Simulation summary

PBEsol run on ScLiZnAl (F-43m) finished: lowest zone-center optical phonon frequency (negative if imaginary) = 198.3 cm^-1
r2SCAN run on MgCd₂SeTe₂ (Cm, no. 8), at a pressure of 8 GPa finished: lowest zone-center optical phonon frequency (negative if imaginary) = 18.11 cm^-1
PET-OMat-S+D3(BJ) (machine-learned potential) run on Ag2HgGeTe4 (I-42m), +1% biaxial strain in the (100) plane finished: lowest zone-center optical phonon frequency (negative if imaginary) = 16.48 cm^-1
r2SCAN run on In₂B₄P₃Sb₃ (P3m1, no. 156) finished: lowest zone-center optical phonon frequency (negative if imaginary) = 40.59 cm^-1
PBEsol run on HfNb2Pt (P42/mmc) finished: lowest zone-center optical phonon frequency (negative if imaginary) = 84.77 cm^-1, e-ph resistivity at room temperature (I ∥ ab) = 57.66 μΩ cm, c-axis electron-phonon resistivity at room temperature = 30.16 μΩ cm, λep = 0.392, electronic mean free path at room temperature = 4.271 nm
PBEsol run on YAlF6 (Fm-3m), +1.5% biaxial strain in the (001) plane finished: lowest zone-center optical phonon frequency (negative if imaginary) = 53.25 cm^-1, one-third of the trace of the high-frequency dielectric tensor = 1.962, mean long-wavelength refractive index = 1.401, birefringence (ne − no) = -0.003
r2SCAN run on GdSnAl₃ (I4mm, no. 107) finished: lowest zone-center optical phonon frequency (negative if imaginary) = 74.79 cm^-1
r²SCAN+D3(BJ) run on Al2Se5 (C2/m), -3% uniaxial strain along [010] finished: lowest zone-center optical phonon frequency (negative if imaginary) = 22.56 cm^-1
PBEsol run on BeHg3S4 (I-42m) finished: lowest zone-center optical phonon frequency (negative if imaginary) = 30.12 cm^-1
PBEsol run on MgNaAgSnS4 (I-4), +2.4% uniaxial strain along [001] finished: lowest zone-center optical phonon frequency (negative if imaginary) = 48.79 cm^-1, one-third of the trace of the high-frequency dielectric tensor = 5.628, mean long-wavelength refractive index = 2.372
GFN1-xTB (tight binding) run on TiWS₂Se₂ (P3̄m1, no. 164), at a pressure of 6 GPa finished: lowest zone-center optical phonon frequency (negative if imaginary) = 55.81 cm^-1
PBEsol run on GdIr₂Ga₂ (I4/mmm, no. 139), uniaxial strain ∥ [001]: +2%, transverse dimensions constant finished: lowest zone-center optical phonon frequency (negative if imaginary) = 65.94 cm^-1
r2SCAN run on BaHfAs2O8 (C2/m) finished: lowest zone-center optical phonon frequency (negative if imaginary) = 26.98 cm^-1, one-third of the trace of the high-frequency dielectric tensor = 3.041, mean long-wavelength refractive index = 1.744
PBEsol run on Cu2CdSiSSe3 (Cm), +1.6% uniaxial strain along [100] finished: lowest zone-center optical phonon frequency (negative if imaginary) = 45.65 cm^-1
HSE06 run on MgAlIn₂ (I4̄m2, no. 119), biaxial ε∥ = -3%, (001) plane finished: lowest zone-center optical phonon frequency (negative if imaginary) = 84.42 cm^-1
HSE06 run on rutile stannic oxide (P4₂/mnm, no. 136), biaxial ε∥ = -3.6%, (100) plane finished: lowest zone-center optical phonon frequency (negative if imaginary) = 138.3 cm^-1